First-principles data

| Crystal | Symmetry | Case | observed | Method | Remark | Result |
|---|---|---|---|---|---|---|
| W5Mo3 | P4/mmm | - | - | r2SCAN | - | density 15.86 g/cm3; mean nearest-neighbor separation 2.737 angstrom; unit-cell parameter a 3.160 angstrom; lattice parameter c 12.66 angstrom; average first-shell bond length around the W site 2.897 angstrom |
| Zn5YSb | P4/mmm | - | - | PBEsol | - | density 6.528 g/cm3; mean nearest-neighbor separation 2.828 angstrom; unit-cell parameter a 4.082 angstrom; lattice parameter c 8.206 angstrom; average first-shell bond length around the Zn site 2.986 angstrom |
| IrV3Zr2 | R-3m | - | - | r2SCAN | - | density 8.844 g/cm3; mean nearest-neighbor separation 2.742 angstrom; unit-cell parameter a 5.183 angstrom; lattice parameter c 12.77 angstrom; mean distance between the vanadium site and the 12 closest atoms 2.821 angstrom |
| TiMoSe2Te2 | P2/m | - | - | rVV10 | - | density 6.282 g/cm3; mean nearest-neighbor separation 2.651 angstrom; unit-cell parameter a 6.169 angstrom; unit-cell parameter b 3.569 angstrom; lattice parameter c 6.696 angstrom; conventional-cell β 93.23 ° |
| Bi4Te4I3Cl | Cm | - | - | r2SCAN+D3(BJ) | - | density 6.482 g/cm3; mean nearest-neighbor separation 3.075 angstrom; unit-cell parameter a 28.79 angstrom; unit-cell parameter b 4.337 angstrom; lattice parameter c 7.491 angstrom; conventional-cell β 105.1 ° |
| ZnCuMg | Imma | - | - | r2SCAN | - | density 5.712 g/cm3; mean nearest-neighbor separation 2.638 angstrom; unit-cell parameter a 5.007 angstrom; unit-cell parameter b 5.054 angstrom; lattice parameter c 7.042 angstrom; mean distance between the copper site and the 12 closest atoms 2.722 angstrom |
| La3Sb2Te | P-3m1 | - | - | PBEsol | - | density 6.543 g/cm3; mean nearest-neighbor separation 3.198 angstrom; unit-cell parameter a 4.558 angstrom; lattice parameter c 11.12 angstrom; mean distance between the lanthanum site and the 6 closest atoms 3.218 angstrom |
| PbAgBi | P63mc | - | - | r2SCAN | - | density 10.23 g/cm3; mean nearest-neighbor separation 2.996 angstrom; unit-cell parameter a 4.903 angstrom; lattice parameter c 8.175 angstrom; mean distance between the lead site and the 9 closest atoms 3.338 angstrom |
| PdFe7 | R-3m | - | - | r2SCAN | - | density 8.392 g/cm3; mean nearest-neighbor separation 2.450 angstrom; unit-cell parameter a 4.119 angstrom; lattice parameter c 20.09 angstrom; mean distance between the palladium site and the 8 closest atoms 2.550 angstrom |
| MoS2 | P6_3mc | - | MoS2 (hexagonal, molybdenite, P63/mmc): density 5.06 g/cm³ (288 K) | rVV10 | - | density 4.838 g/cm3; mean nearest-neighbor separation 2.452 angstrom; unit-cell parameter a 3.244 angstrom; lattice parameter c 12.06 angstrom; mean distance between the molybdenum site and the 6 closest atoms 2.452 angstrom |
| Cu2AgAsTe4 | I-42m | - | - | r2SCAN | - | density 6.077 g/cm3; mean nearest-neighbor separation 2.593 angstrom; unit-cell parameter a 6.160 angstrom; lattice parameter c 11.81 angstrom; mean distance between the tellurium site and the 4 closest atoms 2.635 angstrom |
| ScCaSe2 | R-3m | - | - | r2SCAN | - | density 4.425 g/cm3; mean nearest-neighbor separation 2.803 angstrom; unit-cell parameter a 3.982 angstrom; lattice parameter c 19.92 angstrom; mean distance between the scandium site and the 6 closest atoms 2.769 angstrom |
| pyrochlore V2Lu2O7 | Fd-3m | -1.2% uniaxial deformation along [110] | - | r2SCAN | - | density 7.756 g/cm3; mean nearest-neighbor separation 1.980 angstrom; minimum first-shell distance around V 1.909 angstrom; maximum distance from V to its first-shell neighbors 1.941 angstrom; mean strain normal to the load axis 0.389 % |
| FeTlB2O6 | R-3 | - | - | HSE06 | not the ground state | density 6.192 g/cm3; mean nearest-neighbor separation 1.527 angstrom; unit-cell parameter a 4.787 angstrom; lattice parameter c 15.32 angstrom; mean distance between the thallium site and the 6 closest atoms 2.264 angstrom |
| Rb2SeCl4IBr | I4mm | - | - | r2SCAN | - | density 3.453 g/cm3; mean nearest-neighbor separation 2.760 angstrom; unit-cell parameter a 7.488 angstrom; lattice parameter c 10.27 angstrom; average nearest-neighbor distance for bromine atoms 2.625 angstrom; average nearest-neighbor distance for iodine atoms 2.761 angstrom |
| ZnLiSr | P4/nmm | - | - | r2SCAN | - | density 3.212 g/cm3; mean nearest-neighbor separation 3.019 angstrom; unit-cell parameter a 4.566 angstrom; lattice parameter c 7.931 angstrom; mean distance between the lithium site and the 12 closest atoms 3.198 angstrom |
| AlZnNiZr | P-6m2 | - | - | r2SCAN | - | density 6.522 g/cm3; mean nearest-neighbor separation 2.552 angstrom; unit-cell parameter a 4.199 angstrom; lattice parameter c 8.079 angstrom; mean distance between the zinc site and the 11 closest atoms 2.696 angstrom |
| Al2Pt2LaZn | P-3m1 | - | - | r2SCAN | - | density 9.435 g/cm3; mean nearest-neighbor separation 2.670 angstrom; unit-cell parameter a 4.309 angstrom; lattice parameter c 7.098 angstrom; mean distance between the zinc site and the 12 closest atoms 2.811 angstrom |
| Ti3TaGe2 | I4mm | - | - | r2SCAN | - | density 8.057 g/cm3; mean nearest-neighbor separation 2.629 angstrom; unit-cell parameter a 3.662 angstrom; lattice parameter c 14.44 angstrom; mean distance between the tantalum site and the 5 closest atoms 2.665 angstrom |
| ordered CdS0.2Te0.8 | Imm2 | - | - | HSE06 | - | density 5.537 g/cm3; mean nearest-neighbor separation 2.726 angstrom; unit-cell parameter a 4.542 angstrom; unit-cell parameter b 22.78 angstrom; lattice parameter c 6.404 angstrom; average nearest-neighbor distance for cadmium atoms 2.681 angstrom |
| ordered CaCdSi0.25Ge0.75 | I4mm | - | - | r2SCAN | - | density 5.022 g/cm3; mean nearest-neighbor separation 2.904 angstrom; unit-cell parameter a 6.214 angstrom; lattice parameter c 14.66 angstrom; mean interatomic distance between germanium and its 9 nearest neighbouring atoms 3.018 angstrom; mean interatomic distance between silicon and its 9 nearest neighbouring atoms 3.007 angstrom |
| Sc6As2PS3 | C2/m | - | - | r2SCAN | - | density 4.010 g/cm3; mean nearest-neighbor separation 2.630 angstrom; unit-cell parameter a 6.522 angstrom; unit-cell parameter b 11.30 angstrom; lattice parameter c 6.518 angstrom; conventional-cell β 109.5 ° |
| Sn3Ti2C5 | R3m | - | - | r2SCAN | - | density 5.759 g/cm3; mean nearest-neighbor separation 2.093 angstrom; unit-cell parameter a 3.526 angstrom; lattice parameter c 41.13 angstrom; mean distance between the tin site and the 4 closest atoms 2.176 angstrom |
| Ag3CuV6 | Amm2 | - | - | r2SCAN | - | density 8.051 g/cm3; mean nearest-neighbor separation 2.596 angstrom; unit-cell parameter a 4.300 angstrom; unit-cell parameter b 4.302 angstrom; lattice parameter c 15.45 angstrom; mean interatomic distance between silver and its 13 nearest neighbouring atoms 2.860 angstrom |
| GaNaGeBrCl5 | P1 | - | - | PBEsol | - | density 3.073 g/cm3; mean nearest-neighbor separation 2.463 angstrom; unit-cell parameter a 6.147 angstrom; unit-cell parameter b 6.516 angstrom; lattice parameter c 6.559 angstrom; mean distance between the sodium site and the 7 closest atoms 3.073 angstrom |
| Hf2WIn | P4/mmm | - | - | PBEsol | - | density 13.96 g/cm3; mean nearest-neighbor separation 2.895 angstrom; unit-cell parameter a 3.421 angstrom; lattice parameter c 6.663 angstrom; mean distance between the hafnium site and the 9 closest atoms 2.948 angstrom |
| B3 BeS | - | (110)-plane biaxial strain: +1.5% | unstrained BeS (cubic, F-43m): density 2.36 g/cm³ (298 K) | r2SCAN | - | density 2.304 g/cm3; mean nearest-neighbor separation 2.117 angstrom; minimum first-shell distance around S 2.117 angstrom; maximum distance from S to its first-shell neighbors 2.137 angstrom; strain along the (110) plane normal -0.646 % |
| WC-type OsB | - | - | a = 2.876, c = 2.871 Å (WC type) | r2SCAN | - | density 16.19 g/cm3; mean nearest-neighbor separation 2.196 angstrom; unit-cell parameter a 2.883 angstrom; lattice parameter c 2.866 angstrom; mean distance between the osmium site and the 6 closest atoms 2.196 angstrom |
| Mg2HgZnTe4 | Pmm2 | - | - | HSE06 | - | density 5.205 g/cm3; mean nearest-neighbor separation 2.738 angstrom; unit-cell parameter a 4.534 angstrom; unit-cell parameter b 9.069 angstrom; lattice parameter c 6.401 angstrom; mean distance between the magnesium site and the 4 closest atoms 2.790 angstrom |
| Cs3KS2 | P-4m2 | - | - | r2SCAN | - | density 3.249 g/cm3; mean nearest-neighbor separation 3.451 angstrom; unit-cell parameter a 5.663 angstrom; lattice parameter c 8.000 angstrom; mean interatomic distance between cesium and its 4 nearest neighbouring atoms 3.484 angstrom |
| BaSrH3Cl | C2/m | - | - | r2SCAN | - | density 3.888 g/cm3; mean nearest-neighbor separation 2.616 angstrom; unit-cell parameter a 15.99 angstrom; unit-cell parameter b 4.263 angstrom; lattice parameter c 7.426 angstrom; conventional-cell β 117.2 ° |
| Sn2Si8GeC | Cm | - | - | r2SCAN | - | density 3.665 g/cm3; mean nearest-neighbor separation 2.258 angstrom; unit-cell parameter a 20.15 angstrom; unit-cell parameter b 3.873 angstrom; lattice parameter c 6.738 angstrom; conventional-cell β 109.5 ° |